Computed values

Compound, Space group, Case, Theory, Remark, Result
bare W(110), -, "bis(tert-butylimido)bis(dimethylamido)molybdenum adsorbed on a full inhibitor layer of aniline (bound by aniline → C6H6N* + ½ H2; 2.0 per nm²), 1.48 nm² cell", optB88-vdW//r2SCAN+rVV10, not checked against measurements, molecular adsorption energy (negative if bound) -1.28 eV
amorphous HfO2 with 6.7 OH per nm², -, "reaction O-H* + SiMe3(NHSiMe3) → O-SiMe3* + SiMe3(NH2) (SiMe3(NHSiMe3) = hexamethyldisilazane), 1.19 nm² cell", ωB97M-V//r2SCAN+rVV10, r2SCAN+rVV10 missed its lab check on barriers; a lower path may exist; one patch of a glass that a learned potential made, activation barrier (from the adsorbed state) 0.98 eV; transition-state energy (relative to the separated reactants) -0.16 eV
gas-phase dissociation AlHPh⁻ → AlPh + H⁻, -, -, ωB97M-V//ωB97X-D3(BJ), not checked against measurements, dissociation energy at 0 K 2.35 eV
amorphous Mo5Si3, -, melt-quenched, r2SCAN on PBEsol geometries, a learned potential made the glass, density of states at the Fermi level 0.60 states/(eV atom); energy above the I4/mcm crystal 0.325 eV/atom
β-Si3N4(0001) with 6.0 F and 6.0 NH per nm², -, "ligand transfer F* + SiCl4 → Cl* + SiFCl3, which hands Cl to a top Si atom (originally bonded to 3 N and 1 F), 1.50 nm² cell", r2SCAN+rVV10, -, length of the new Cl-Si bond in the product 2.07 Å
Ni(111) with adsorbed CH₃CH(CH₃)NCH, -, -, RPBE//rev-vdW-DF2, the same calculation in rev-vdW-DF2 missed its lab check, "formation energy (against CH4(g), NH3(g) and H2(g)) 4.59 eV"
P at the Σ9 (114)[1-10] symmetric tilt grain boundary in bcc Mo, -, "substituting for Mo, 1.19 solute atoms per nm²", PBEsol + Landauer transport, the same calculation in r2SCAN missed its lab check on pure metals' clean boundaries; may not be converged, specific resistance added to the clean boundary's -0.033 fΩ m²; specific resistance 0.806 fΩ m²; mean electron reflection probability 50.6 %; Landauer conductance per area 0.6279 ×10¹⁵ S/m²
tetragonal (P42/nmc) ZrO2 with Sr on 6.25% of the cation sites and compensating vacancies on 3.12% of the O sites, -, "stress-free, one quasi-random Zr30Sr2O62 cell", r2SCAN meta-GGA, not checked against measurements, shortest edge of the pseudocubic cell 5.123 Å; middle edge of the pseudocubic cell 5.138 Å; longest edge of the pseudocubic cell 5.200 Å
"Si(100)-(2×1), with one Cl on each dimer atom", -, "C atom (bonded to 3 H and N; one of 2 alike) of intact adsorbed 1,3-dimethylimidazol-2-ylidene, coverage 0.85 per nm²", r2SCAN+rVV10, a bond of the surface opens, shortest bond length C-H 1.08 Å; longest bond length C-H 1.09 Å; bond length C-N 1.44 Å; height above the adsorbate-free surface's top heavy atom -0.5 Å
vapor-phase conversion of PtF₆ and CH₃ into PtF₅ and CH₃F by an abstraction mechanism, -, -, ωB97M-V//ωB97X-D3(BJ), spin-contaminated, Eckart tunneling factor at the highest transition state (100 °C) 1; Eckart tunneling factor at the highest transition state (200 °C) 1; Eckart tunneling factor at the highest transition state (300 °C) 1; Eckart tunneling factor at the highest transition state (400 °C) 1
Si-terminated C54 TiSi2(010) with one adsorbed O atom per cell, -, "cut with its top layer 0.72 Å above the next (Ti) layer, 163 Å² surface cell, with a the shortest axis and c the longest", r2SCAN meta-GGA, the bare face reconstructs in this cell, mean Si-O bond length between added atoms and the substrate 1.64 Å; mean Ti-O bond length between added atoms and the substrate 1.88 Å
wurtzite AlN, P63mc, As on Al's site, HSE06 hybrid DFT, a charge may not be stable; the host's gap may be too narrow, transition level above valence band (-2/-4) 5.54 eV; transition level below conduction band (-2/-4) 0.06 eV